With r²SCAN, we obtain for CmP3O9 (space group C2221) an electrons per atom (filled shells, Cm 6d) of 1.1, a band centre from the valence band top (filled shells, Cm 6d) of -4.14 eV, an electrons per atom (filled shells, Cm 5f) of 7.1, a band centre from the valence band top (filled shells, Cm 5f) of -0.43 eV, an electrons per atom (filled shells, P 3p) of 1.1 and a band centre from the valence band top (filled shells, P 3p) of -6.34 eV. Calculations on PbB2Br8 (space group C2/c) with r2SCAN+rVV10 yield an electrons per atom (filled shells, Pb 6s) of 2.0, a band centre from the valence band top (filled shells, Pb 6s) of -6.67 eV, an electrons per atom (filled shells, Pb 6p) of 1.3, an electrons per atom (filled shells, B 2p) of 2.2, an electrons per atom (filled shells, Br 4p) of 5.2 and a band centre from the valence band top (filled shells, Br 4p) of -1.85 eV.